First-principles data

HSE06 hybrid DFT run on trigonal Bi2CaO6 in P-31m, neutral O monovacancy (V_{O}), 27-atom host supercell, chemical potentials taken from the elemental phases (remark: doubtful: it includes the strain energy of another functional's geometry) finished: formation energy = 1.53 eV
DFT (PBEsol) run on β-RbCO2, neutral O monovacancy (V_{O}) (site 1 of 2), 32-atom host supercell, chemical potentials taken from the elemental phases finished: formation energy = 5.28 eV
rVV10 run on rhombohedral MoTa4SSe9 in R3m, neutral S-on-Se antisite defect (S_{Se}) (site 2 of 9), 45-atom host supercell, chemical potentials taken from the elemental phases finished: formation energy = -0.65 eV
r2SCAN meta-GGA run on monoclinic Al7Cu2Y2Ca in C2/m, neutral Y monovacancy (V_{Y}), 36-atom host supercell, chemical potentials taken from the elemental phases finished: formation energy = 2.81 eV
DFT (PBEsol) run on tetragonal Al4NiRh2Ru in P4mm, neutral Rh monovacancy (V_{Rh}) (8-fold site), 32-atom host supercell, chemical potentials taken from the elemental phases finished: formation energy = 2.54 eV
MACE-MPA-0 (machine-learned potential) run on cubic ScMg7 in Fm-3m, neutral Sc monovacancy (V_{Sc}), in the scandium-rich limit, using a cell of 64 atoms finished: formation energy = 1.11 eV
r2SCAN meta-GGA run on Sr2FeAlO6 in P4/mmm, neutral Al vacancy, 40-atom cell, from the pure elements (remark: doubtful: it includes the strain energy of another functional's geometry) finished: formation energy = 13.18 eV
r2SCAN meta-GGA run on orthorhombic ordered W0.5Mo0.5Rh in Pmm2, neutral Mo monovacancy (V_{Mo}), 32-atom host supercell, chemical potentials taken from the elemental phases finished: formation energy = 2.71 eV
SevenNet-0 (machine-learned potential) run on tetragonal PtLaMgGe2 in I-4m2, neutral Ge monovacancy (V_{Ge}), 25-atom host supercell, chemical potentials taken from the elemental phases finished: formation energy = 0.72 eV
r2SCAN meta-GGA run on In5Ga2P6As in R3m, neutral As-on-Ga antisite (next to 1 As and 3 P), 42-atom cell, from the pure elements finished: formation energy = 2.10 eV
DFT (PBEsol) run on monoclinic Ga2B5N6As in Cm, neutral B monovacancy (V_{B}) (site 3 of 5), 42-atom host supercell, chemical potentials taken from the elemental phases finished: formation energy = 2.72 eV
r2SCAN meta-GGA run on monoclinic Sr4SbBr5 in C2/m, neutral Sb-on-Br antisite defect (Sb_{Br}) (site 2 of 3), 30-atom host supercell, chemical potentials taken from the elemental phases finished: formation energy = 3.95 eV
r²SCAN+SOC run on cubic CuIrMo6 in Pm-3, neutral Mo monovacancy (V_{Mo}), 32-atom host supercell, chemical potentials taken from the elemental phases (remark: doubtful: it includes the strain energy of another functional's geometry) finished: formation energy = 2.43 eV
HSE06 hybrid DFT run on tetragonal InPd4Ca2Sb3 in P-4m2, neutral Sb-on-Ca antisite defect (Sb_{Ca}), 30-atom host supercell, chemical potentials taken from the elemental phases (remark: doubtful: it includes the strain energy of another functional's geometry) finished: formation energy = 2.62 eV
N12 run on monoclinic ordered Hg0.5Zn0.5S0.5Se0.5 in Pm, neutral S-on-Se antisite defect (S_{Se}) (next to 3 Hg and 1 Zn), 32-atom host supercell, chemical potentials taken from the elemental phases (remark: doubtful: it includes the strain energy of another functional's geometry) finished: formation energy = -0.01 eV
r2SCAN meta-GGA run on tetragonal AgNa2AsS4 in I-4, neutral Na-on-Ag antisite defect (Na_{Ag}), 32-atom host supercell, chemical potentials taken from the elemental phases finished: formation energy = -2.10 eV
rVV10 run on WSeTe in Pmmn, neutral Se-on-Te antisite, 24-atom cell, from the pure elements finished: formation energy = -0.69 eV
DFT (PBEsol) run on orthorhombic AlRu2La2 in Immm, neutral La-on-Al antisite defect (La_{Al}), 35-atom host supercell, chemical potentials taken from the elemental phases finished: formation energy = 1.01 eV
r2SCAN meta-GGA run on tetragonal TaSi2C3 in I-4m2, neutral Si monovacancy (V_{Si}), 30-atom host supercell, chemical potentials taken from the elemental phases finished: formation energy = 3.00 eV
HSE06 hybrid DFT run on tetragonal BiAgLa2 in P4/mmm, neutral La interstitial (La_{i}), 32-atom host supercell, chemical potentials taken from the elemental phases (remark: doubtful: it includes the strain energy of another functional's geometry) finished: formation energy = 2.47 eV
HSE06 hybrid DFT run on hexagonal SnCa3 in P63/mmc, neutral Ca-on-Sn antisite defect (Ca_{Sn}), in the tin-rich limit, using a cell of 24 atoms (remark: doubtful: it includes the strain energy of another functional's geometry) finished: formation energy = 4.82 eV
r²SCAN+D3(BJ) run on trigonal ordered ZnS0.375Se0.375Te0.25 in P3m1, neutral Se-on-Te antisite defect (Se_{Te}) (site 1 of 2), 48-atom host supercell, chemical potentials taken from the elemental phases finished: formation energy = -0.89 eV
SevenNet-l3i5+D3(BJ) (machine-learned potential) run on rhombohedral BiKSe2 in R3m, neutral Se monovacancy (V_{Se}) (site 2 of 2), 28-atom host supercell, chemical potentials taken from the elemental phases finished: formation energy = 1.91 eV
DFT-LDA run on triclinic Nb3LiO8 in P1, neutral Nb monovacancy (V_{Nb}) (site 3 of 3), 36-atom host supercell, chemical potentials taken from the elemental phases (remark: doubtful: it includes the strain energy of another functional's geometry) finished: formation energy = 14.16 eV